clean rutile TiO₂(110) slab, ordered monolayer of the carboxylic acid C3H6O2 (R-COOH → RCOO* + H*, R = ethyl, H* on a surface anion), grafting density 5.23 molecules/nm², 2 per simulation cell / rev-vdW-DF2 (remark: sensitive to the slab's thickness; not every molecule is bonded to the surface; protons moved, so the layer isn't quite the equation's product) / avg. no. of bonds to substrate 1 per molecule / bond length ⟨r(O_mol–Ti_surf)⟩ 2.06 angstrom